{"formula": "MoP", "sg": "P-6m2", "case": "(10-10) surface, ending in Mo over P and, on the other side, ending in P over Mo", "xc": "DFT (r2SCAN)", "mean surface energy γ [J/m^2]": 2.29, "directionally averaged mean tensile surface stress f [N/m]": 0.8}
{"formula": "MgTi4N5", "sg": "Immm, no. 71", "case": "(011) surface plane, N-terminated, with Ti, N, Ti, N, Ti, N and Ti beneath and, on the other side, Mg-terminated, with N beneath", "xc": "DFT (r2SCAN)", "mean surface energy γ [J/m^2]": 1.92, "directionally averaged mean tensile surface stress f [N/m]": 2.1}
{"formula": "Eu2Rh5B4", "sg": "Fmmm, no. 69", "case": "(001) surface plane, terminated by 2 B, with Eu beneath and, on the other side, terminated by 3 Rh, with 2 B beneath", "xc": "DFT (r2SCAN)", "mean surface energy γ [J/m^2]": 2.29, "directionally averaged mean tensile surface stress f [N/m]": 1.0}
{"formula": "Ba2YbCu3O7", "sg": "Pmmm", "case": "(011) surface, ending in O over O and YbCu and, on the other side, ending in Ba over Cu", "xc": "DFT (r2SCAN)", "mean surface energy γ [J/m^2]": 1.24, "directionally averaged mean tensile surface stress f [N/m]": 2.3}
{"formula": "HfZr5N3", "sg": "Cmmm, no. 65", "case": "(110) surface plane, Zr-terminated, with Zr, N, Zr and Zr beneath and, on the other side, N-terminated, with Zr, Zr, N, Zr and Hf beneath", "xc": "DFT (r2SCAN)", "mean surface energy γ [J/m^2]": 2.03, "directionally averaged mean tensile surface stress f [N/m]": 2.6}
{"formula": "Ba3Ge5", "sg": "Cmcm, no. 63", "case": "(001) surface plane, terminated by 2 Ba, with Ge beneath and, on the other side, Ge-terminated, with BaGe3 beneath", "xc": "DFT (r2SCAN)", "mean surface energy γ [J/m^2]": 0.72, "directionally averaged mean tensile surface stress f [N/m]": 0.5}
{"formula": "Sc5Sn3Si", "sg": "P63/mcm", "case": "(0001) surface, ending in Sc3Sn3 over Sc2Si and, on the other side, ending in Sc2Si over Sc3Sn3", "xc": "DFT (r2SCAN)", "mean surface energy γ [J/m^2]": 1.30, "directionally averaged mean tensile surface stress f [N/m]": 0.4}
{"formula": "MnBe2", "sg": "P63/mmc, no. 194", "case": "(10-10) surface plane, terminated by half a plane of Mn2Be, with 2 Be beneath and, on the other side, terminated by half a plane of Mn2Be, with Mn2Be beneath", "xc": "DFT (r2SCAN)", "mean surface energy γ [J/m^2]": 2.62, "directionally averaged mean tensile surface stress f [N/m]": 0.2}
{"formula": "Heusler Co2MnGa", "case": "(111) surface plane, Mn-terminated, with Co beneath and, on the other side, Co-terminated, with Ga beneath", "xc": "DFT (r2SCAN)", "mean surface energy γ [J/m^2]": 2.30, "directionally averaged mean tensile surface stress f [N/m]": -0.5}
{"formula": "defect chalcopyrite manganese thiogallate", "case": "(102) surface plane, S-terminated, with MnGa2S3 beneath and, on the other side, MnGa2S4-terminated, with MnGa2S4 beneath", "xc": "DFT (r2SCAN)", "mean surface energy γ [J/m^2]": 0.65, "filled surface-state level above E_v [eV]": 0.80, "onset of empty surface states below the bulk CB edge [eV]": 0.26, "directionally averaged mean tensile surface stress f [N/m]": 0.1}
{"formula": "LaNiSi2", "sg": "Cmcm, no. 63", "case": "(010) surface plane, Ni-terminated, with 2 Si beneath and, on the other side, La-terminated, with Si beneath", "xc": "DFT (r2SCAN)", "mean surface energy γ [J/m^2]": 1.76, "directionally averaged mean tensile surface stress f [N/m]": 1.8}
{"formula": "SrCrF4", "sg": "I4/mcm, no. 140", "case": "(101) surface plane, F-terminated, with Cr beneath and, on the other side, F-terminated, with Sr beneath", "xc": "r²SCAN+U", "mean surface energy γ [J/m^2]": 0.67, "filled surface-state level above E_v [eV]": 0.27, "onset of empty surface states below the bulk CB edge [eV]": 0.22, "directionally averaged mean tensile surface stress f [N/m]": 0.0}